{"compound": "4H-silicon carbide", "space_group": "P6₃mc, #186", "system": "carbon divacancy (VC–VC), 4H polytype, charge +1, spin 1/2, on the hexagonal site of C and the quasi-cubic site of C, about Cs symmetry, nucleus: Si with 2 C at 2.02 to 2.03 Å and 3 Si at 2.38 to 2.64 Å, 2.62 Å from the atom with the most spin", "method": "r²SCAN on HSE06 geometries", "integrated spin magnetization in the atom's Voronoi volume [electrons]": 0.096}
{"compound": "isolated system of one neutral titanium atom and one neutral lead atom", "system": "for the lowest-energy unrestricted determinant found", "method": "scalar-relativistic r²SCAN", "net unpaired electron count at an internuclear distance of 0.7 Å": 2, "net unpaired electron count at an internuclear distance of 0.8 Å": 2, "net unpaired electron count at an internuclear distance of 0.9 Å": 2, "net unpaired electron count at an internuclear distance of 1 Å": 2, "net unpaired electron count at an internuclear distance of 1.1 Å": 2, "net unpaired electron count at an internuclear distance of 1.2 Å": 2}
{"compound": "(112̄0)-plane 180° domain wall of wz-Al₀.₅₈₃Sc₀.₄₁₇N", "system": "armchair IDB, one randomly generated alloy supercell, N = 240 sites", "method": "LDA on r²SCAN+rVV10 geometries", "remark": "not checked against measurements", "E_DW [mJ/m²]": 173, "mean E_b for domain wall motion by one step, wall kept flat [mJ/m²]": 128}
{"compound": "(0001) face of AlN with NH₂ on three quarters of the surface aluminum atoms and NH₃ on the remainder, after MoCl₅ converts one N-H* site to N-MoCl₄* with loss of HCl", "system": "H2 adsorbed, 1.00 nm² supercell", "method": "r²SCAN+rVV10", "remark": "the polar slab has an unscreened field; the precursor's own reaction is doubtful", "nearest-neighbour distance from the molecule's H to surface Mo [angstrom]": 3.41, "adsorbate net charge from Bader analysis [e]": 0.00}
{"compound": "niobium (Nb)", "space_group": "Im3̄m, #229", "method": "RPBE on rescaled r²SCAN geometries", "bulk DOS at the Fermi level [states/(eV atom)]": 1.55}
{"compound": "amorphous SiO₂ with a surface OH concentration of 4.1 per nm²", "system": "reaction O-H* + O-Hf(NEt2)3* → (O)2Hf(NEt2)2* + HNEt2 (later ligand exchange; following O-H* + Hf(NEt2)4 → O-Hf(NEt2)3* + HNEt2; the grafted Hf is bonded to one O of the surface), 1.45 nm² surface cell", "method": "r²SCAN+rVV10", "remark": "one patch of a glass that a learned potential made", "ZPVE correction to the activation barrier [eV]": -0.06}
{"compound": "single Sn adatom on a free-standing pristine 1T-PtS₂ monolayer", "method": "rev-vdW-DF2 on r²SCAN+rVV10 geometries", "remark": "the same calculation in r2SCAN+rVV10 missed its lab check; may not be converged", "binding energy at the most stable site, relative to the free atom (positive = bound) [eV]": 2.08, "E_TS (through-sheet penetration, free atom = 0) [eV]": 0.78}
{"compound": "the fifth transition state in the aqueous cleavage of the Si-O bond of SiF3-OAs(OH)2 (a cluster model of arsenic-doped oxide) by OH⁻", "system": "3 further explicit waters, etchant at 1 mol/L, associative path; at this point: Si-O breaks and H transfer", "method": "ωB97M-V/SMD//B3LYP-D4", "WBI(Si–O_leaving)": 0.38, "IAO charge on the central Si atom [e]": 1.94, "IAO-derived partial atomic charge on the O being displaced [e]": -0.77}
{"compound": "TiSi₂(001) (Strukturbericht C54, clean surface)", "system": "O atom (in OH; bonded to H, and to Si and Ti of the surface; donating an H bond to O) of reacted H2O2 (split into OH (on Ti) and OH (on Si and Ti)), coverage 0.64 × 10¹⁴ cm⁻²", "method": "PBEsol ΔSCF on r²SCAN+rVV10 geometries", "remark": "not checked against measurements; the thin slab distorts; the surface is metastable, as it has a lower form; other products may be lower", "vacuum-referenced O 1s binding-energy shift ΔE_b (adsorbate-free work function φ added) from O attached to H and O in gaseous H₂O₂ [eV]": -4.81}
{"compound": "reaction SiBr3I* → SiBr2I* + Br* on Si-terminated ZrSi2(021) (axes c < a < b)", "method": "harmonic transition-state theory on optB88-vdW//rev-vdW-DF2", "remark": "the same calculation in rev-vdW-DF2 missed its lab check on barriers; the path may rise further; only an estimate, as no saddle converged", "200 °C forward rate constant, log10(k/s⁻¹)": 11.9, "300 °C forward rate constant, log10(k/s⁻¹)": 11.9, "400 °C forward rate constant, log10(k/s⁻¹)": 12.0, "log10(k_rev/s⁻¹) at 300 °C, per site at unit coverages": -2.1, "log10 of the fraction of gas-phase collisions with the surface that lead to reaction at 300 °C": 0.0}
{"compound": "wurtzite GaN co-doped with Mg (16.7% of cation sites) and Si (16.7% of cation sites)", "system": "(0001) film, equibiaxial strain -2%, one SQS realization (Ga₃₂Mg₈Si₈N₄₈), single polarization domain", "method": "r²SCAN+rVV10", "remark": "not checked against measurements", "e33 [C/m2]": 0.64, "e31 [C/m2]": -0.63, "e15 [C/m2]": -0.43, "substrate-clamped piezoelectric coefficient (e31,f) [C/m2]": -0.80}
{"compound": "β-gallium(III) oxide", "space_group": "C2/m, #12", "system": "strontium atom occupying a gallium lattice site (SrGa), at the 4i position with 6 O nearest neighbours at 2.00 Å on average", "method": "DD-RSH-CAM", "nearest-neighbor Sr-O distance (charge state +1) [angstrom]": 2.20, "displacement of Sr from the lattice site in charge state +1 [angstrom]": 0.17, "nearest-neighbor Sr-O distance (charge state 0) [angstrom]": 2.24, "displacement of Sr from the lattice site in charge state 0 [angstrom]": 0.22, "nearest-neighbor Sr-O distance (charge state -1) [angstrom]": 2.25, "displacement of Sr from the lattice site in charge state -1 [angstrom]": 0.20}
{"compound": "(100)-oriented Si₀.₅Ge₀.₅ in the 2×1 dimer reconstruction with one chemisorbed H at every dimer atom", "system": "C atom (in C2H5; bonded to 3 H and C) of reacted ZnEt2 (split into C2H5Zn (on Ge) and C2H5 (on Si)), coverage 0.82 × 10¹⁴ cm⁻²", "method": "r²SCAN on r²SCAN+rVV10 geometries", "remark": "one random arrangement of the alloy; other products may be lower", "initial-state Bader charge of C (no core hole) [e]": 0.01, "Bader charge on C in the core-hole state, including the charge of the hole [e]": -1.10, "Bader electrons gained by the adsorbate upon core-hole creation (overestimates the charge transfer)": 0.20}
{"compound": "adsorbed Mo monomer on Cu(110) stretched biaxially by 3%", "method": "PBEsol", "remark": "not checked against measurements; the adatom is metastable, as it's lower once it enters or rearranges the surface", "adatom migration barrier for hopping in the most favorable direction [eV]": 0.177, "activation energy for adatom hopping in the second easiest direction [eV]": 1.558, "adatom–surface atom exchange barrier, E_ex [eV]": 0.181}
{"compound": "gas-phase reaction Zr(OMe)4 + H2O → Zr(OH)(OMe)3 + MeOH", "method": "transition-state theory on CCSD(T)//PBE0-D3(BJ)", "remark": "not checked against measurements; the saddle lies below the separated products; the reactants first form a complex; the barrier from the reactants' complex may be much higher", "log10 of the pseudo-first-order rate coefficient (s⁻¹) at 200 °C under 100 Pa of the co-reactant": 3.4, "log10 of the pseudo-first-order rate coefficient (s⁻¹) at 300 °C under 100 Pa of the co-reactant": 3.4, "log10 of the pseudo-first-order rate coefficient (s⁻¹) at 400 °C under 100 Pa of the co-reactant": 3.5}
{"compound": "SrAlSi", "space_group": "P-6m2", "system": "r2SCAN structure", "method": "PBEsol + Boltzmann transport with a constant relaxation time", "remark": "the same calculation in r2SCAN missed its lab check on Hall coefficients for a constant mean free path; the mean Hall coefficient's sign depends on the scattering that is assumed", "weak-field ordinary Hall coefficient at 295 K with the magnetic field along the a axis [×10⁻¹⁰ m³/C]": 0.587, "ordinary Hall coefficient R_0 in the low-field limit (T = 295 K, H ∥ c, negative for electrons) [×10⁻¹⁰ m³/C]": -0.386, "orientationally averaged weak-field ordinary Hall coefficient at 295 K [×10⁻¹⁰ m³/C]": 0.263}
{"compound": "reaction of H₂O with GeH(OH)₂(GeH₃) in water to give GeH₄ and GeH(OH)₃", "system": "in pure water, 1 M undissociated molecules, continuum solvation only", "method": "r²SCAN-D4/SMD//B3LYP-D4", "remark": "checked against only a few measurements", "Gibbs free energy change for the reaction at 25 °C [kJ mol⁻¹]": -20.6}
{"compound": "indium gallium oxide (amorphous, 1 In per 1 Ga)", "system": "In atom (bonded to 5 O at 2.02 to 2.42 Å), undefected host, quenched structure no. 1", "method": "HSE06 on r²SCAN geometries", "remark": "such values missed their lab check, which had only other elements; a learned potential made the glass", "quadrupole coupling constant C_Q of ¹¹⁵In [MHz]": 323}
{"compound": "the reaction TiCl2* → TiCl* + Cl* on Si-terminated TiSi(210) (axes b < c < a)", "method": "harmonic transition-state theory on optB88-vdW//rev-vdW-DF2", "remark": "the same calculation in rev-vdW-DF2 missed its lab check on barriers", "200 °C forward rate constant, log10(k/s⁻¹)": 1.9, "300 °C forward rate constant, log10(k/s⁻¹)": 3.9, "400 °C forward rate constant, log10(k/s⁻¹)": 5.3, "log10(k_rev/s⁻¹) at 300 °C, per site at unit coverages": 12.7}
{"compound": "bare Ru(0001)", "system": "surface Ru atom (bonded to 9 Ru, and to Cl and Hf of the adsorbate; 0.1 Å above the adsorbate-free surface's top heavy atom; one of 2 alike) beside the adsorbed product of the step HfCl4 → HfCl3* + Cl*, coverage 0.99 per nm²", "method": "r²SCAN+rVV10", "remark": "the product may have lower forms", "lower end of the Ru–Ru bond-length range [angstrom]": 2.60, "longest Ru–Ru bond [angstrom]": 2.81, "Ru–Cl bond length to the adsorbate [angstrom]": 2.53, "Ru–Hf bond length to the adsorbate [angstrom]": 3.01}
{"compound": "N on O's site in a stack of amorphous Al2O3 between TiN(001) electrodes", "system": "2.1 Å from the electrode's outer plane at interface 1, at a site bonded to 3 Al + 1 Ti, 8.6×10¹³ per cm²", "method": "r²SCAN", "remark": "one site in one model", "electrons donated by the defect to the electrode (Bader)": -0.53, "shortest bond length of the N atom, to Al [angstrom]": 1.81, "q_B(N), the net Bader charge [e]": -2.27}
{"compound": "freestanding ZrO₂ membrane with (001) faces and 7 cation layers, derived from the tetragonal P42/nmc polymorph", "system": "indexing cell: 3.6 × 3.6 × 5.2 Å, adsorbates: none", "method": "PBEsol on r²SCAN+rVV10 geometries", "remark": "not checked against measurements", "γ_surf (mean of both faces) [J m-2]": 1.35, "energy with respect to the bulk monoclinic (P21/c) phase [meV per cation]": 390.3, "parent bulk phase energy with the monoclinic (P21/c) bulk set to zero [meV per cation]": 78.7, "absolute vacuum-level difference between the two surfaces [eV]": 0.01}
{"compound": "asymmetric 33.6° grain boundary (-2 -13 5)/(-3 -3 2) (Σ33) in fcc Au", "method": "r²SCAN", "largest Voronoi-vertex distance to the nearest nucleus [angstrom]": 2.31}
{"compound": "InGaZnO₄ (space group R3m) doped with 1.4×10²¹ cm⁻³ Sn on 11.1% of the Ga sites", "system": "layered Ga/Zn ordering, periodically repeated neutral impurities, r2SCAN lattice of the pure host crystal, spin-orbit coupling not included", "method": "r²SCAN", "remark": "the same calculation in HSE06 missed its lab check", "calculated ΔE_g (undoped host, same electron density, jellium background) [eV]": -0.002, "absorption-edge upshift ΔE (undoped host + jellium, same electron concentration n) [eV]": 1.355, "optical mass of the pristine host at the same free-electron density with compensating jellium [m0]": 0.465, "unscreened plasma energy E_p of the undoped host with an equal conduction-electron density on a uniform positive background [eV]": 2.01}
{"compound": "clean TiN(100)", "system": "surface Ti atom (bonded to 5 N, and to P of the adsorbate; 0.1 Å below the adsorbate-free surface's top heavy atom) beside intact adsorbed PH3, coverage 0.86 × 10¹⁴ cm⁻²", "method": "RPBE ΔSCF on r²SCAN+rVV10 geometries", "remark": "its lab check passed, but had no case like this; its calibration, in a metal, may not carry over", "BE(Ti 2p3/2) relative to the Fermi edge with single-line experimental calibration [eV]": 454.74}
{"compound": "few-layer MoSe₂ (N = 3) with an AbA-BcB-CaC stacking pattern", "system": "stacking listed bottom to top, anions in uppercase", "method": "LDA", "remark": "not checked against measurements", "⟨φ⟩_2 − ⟨φ⟩_1 (layer averages of the electrostatic potential at the atoms, numbered from the lowest layer) [mV]": -53.6, "⟨φ⟩_3 − ⟨φ⟩_2 (layer averages of the electrostatic potential at the atoms, numbered from the lowest layer) [mV]": -81.4}
{"compound": "wurtzite gallium nitride", "system": "potassium atom occupying a gallium lattice site (KGa)", "method": "HSE06", "ZPL (e⁻ capture at q = -1) [eV]": 1.69, "lattice relaxation energy for electron capture by the -1 charge state [eV]": 0.64, "average phonon energy for electron capture in charge state -1 [meV]": 57, "S (Huang–Rhys, lower bound) for e⁻ capture at q = -1": 11.2, "classical barrier for electron capture by multiphonon emission at a center of charge -1 [eV]": 0.43, "E_em (radiative e⁻ capture, initial charge -1) [eV]": 1.05}
{"compound": "cobalt aluminide (CoAl)", "space_group": "Pm3̄m, #221", "system": "isolated 2.96 nm thick (100) slab, thickness 21 atomic layers, two Al-terminated surfaces, T = 300 K, I ∥ [010], resolved by atomic-sphere weights", "method": "PBEsol", "relative surface-state contribution to the ballistic conductance (states with over 75% weight within 5 Å of the surface) [%]": 22}
{"compound": "non-crystalline In–Ga–Zn oxide with [In]:[Ga]:[Zn] = 2:1:2", "system": "Zn atom (bonded to 4 O; 3.60 Å from the defect) at interstitial H (charge -1; as H on metal; nearest metals Zn at 1.5 Å, Zn at 1.9 Å, Zn at 2.3 Å, In at 2.7 Å and Zn at 3.3 Å)", "method": "r²SCAN", "remark": "such values missed their lab check; a learned potential made the glass; usually not the lowest form at this charge; includes a lasting rearrangement of the glass", "⁶⁷Zn quadrupole coupling constant (C_Q) [MHz]": -22.5, "quadrupolar asymmetry": 0.72}
{"compound": "the aqueous cleavage of the Si-Si bond of SiH(GeH3)2-SiH3 (a cluster model of SiGe) by OH⁻", "system": "3 further explicit waters, etchant at 1 mol/L, associative path", "method": "ωB97M-V/C-PCM//B3LYP-D4", "remark": "this method missed its lab check", "activation free energy at 25 °C (largest rise from the reactants or any earlier minimum) [kJ mol⁻¹]": 50.8, "log10 of the per-bond transition state theory rate in s⁻¹ at 25 °C in 1 M etchant": 3.9}
{"compound": "the gas-phase reaction AsH2(OH) → AsH2 + OH", "method": "a collision-limit estimate on ωB97M(2)//PBE0-D3(BJ)", "remark": "not checked against measurements", "log10 of an upper bound on the high-pressure rate constant in s⁻¹ at 200 °C": -18.4, "log10 of an upper bound on the high-pressure rate constant in s⁻¹ at 300 °C": -12.1, "log10 of an upper bound on the high-pressure rate constant in s⁻¹ at 400 °C": -7.7}
{"compound": "Ga(AsH₃)⁺ + Cl + 2e⁻ channel in electron ionization of gaseous GaCl(AsH₃)", "method": "PBE0-D3(BJ)//ωB97X-D3(BJ)", "remark": "not checked against measurements", "thermodynamic energy threshold E_thr at 0 K [eV]": 10.08}